* MoSn2 [P6222]: PET-OMat-S (machine-learned potential) heat of formation 0.21 eV/atom
* orthorhombic Al$_3$PAsSb [#44]: PET-OMat-S (machine-learned potential) Voigt–Reuss–Hill shear modulus 35.44 GPa, Hill-averaged Young's modulus 89.73 GPa, VRH Poisson's ratio 0.266, calculated Vickers hardness (empirical relation) 5.352 GPa, longitudinal sound speed in the polycrystalline material 5.661 km/s, shear sound speed (polycrystalline) 3.198 km/s
* hexagonal ScAlN$_2$ [#187], [1-100]–[0001] shear strain: +1.5%: WC computed min. direct gap 1.887 eV
* orthorhombic Fe$_4$MnSi$_3$ [#38]: PBE average volume per atom 11.5 Å^3/atom
* hexagonal TaSnS$_2$ [#194]: r2SCAN heat of formation -0.94 eV/atom
* trigonal Ge$_2$SbGaTe$_5$ [#156], (0001) biaxial strain, ε = -2.4%: rev-vdW-DF2 (remark: doubtful) D(E) averaged from about 0.2 eV below to about 0.2 eV above E$_F$ 0.349 states/eV per atom, total energy per atom referenced to zero strain 7.661 meV/atom
* rhombohedral CaCdF$_4$ [#166], (10-10) biaxial strain, ε = +1.5%: PBE computed bandgap energy 4.14 eV
* Mg2SnSiN4 [I-4]: PET-OMat-S+D3(BJ) (machine-learned potential) minimum optical phonon frequency ω$_{min}$ at the Γ point (imaginary modes negative) 222.5 cm⁻¹
* HfZrW2P4 [Pmm2], -2.25% biaxial strain in the (010) plane, other dimensions held: SCAN computed bandgap energy 0.00 eV
* h-boron nitride, (0001) biaxial strain, ε = +2%: PBE (remark: doubtful) hole effective mass (harmonic mean over directions) 0.930 m_e
* aluminum monosulfide, 2D sheet: r2SCAN average distance from each atom to its closest neighbor 2.312 Å, out-of-plane distance between the outermost atoms 4.666 Å, a-axis length 3.577 Å, ⟨d⟩ from the Al site to its 4 NNs 2.380 Å
* orthorhombic Mg$_3$Se$_2$S [#36], (010) biaxial strain, ε = +0.5%: PBE+D3(BJ) electron effective mass 0.20 m_e